1T-NbSe2 / HSE12s / calculated band gap 0.00 eV [experimental value: NbSe2 (2H, P63/mmc): band gap = 0 eV (a metal, no gap)]
YNiIn in P-62m, (10-10) surface, 6.4 Å film / DFT (PBEsol) / calculated band gap 0.00 eV
(010)-oriented double perovskite IrZnLa2O6 surface, 8.6 Å film / r2SCAN meta-GGA / calculated band gap 0.26 eV
Ga2Ni8Sb, (001)-oriented slab, about 11 Å thick (on the ordered crystal's own axes), with Co for the outermost Ni / HSE06 hybrid DFT / calculated band gap 0.00 eV
Y2PtAl in P4/mmm, (110) surface, 10.0 Å film / HSE06 hybrid DFT / calculated band gap 0.00 eV
(11-20)-oriented Ca2SrTe3 surface in P-3m1, No. 164, 13.6 Å film / HSE12s+SOC / calculated band gap 2.15 eV
Hf3Si2, (101)-oriented slab, about 8 Å thick / HSE06 hybrid DFT / calculated band gap 0.00 eV
Sn3TiS8 in P2/m, No. 10 / HSE06+D3 / calculated band gap 1.19 eV
Ta2TiVFe2 in C2/m / HSE06 hybrid DFT / calculated band gap 0.00 eV
HfTe in P4/nmm, No. 129, 2D form, 1 layer / HSE06+D3(BJ) / calculated band gap 0.00 eV
CrGe in P6/mmm, (10-10) surface, 10.0 Å film / DFT-LDA / calculated band gap 0.00 eV
MnAgBr3 in C2/m, No. 12 / DFT (PBEsol) / calculated band gap 1.34 eV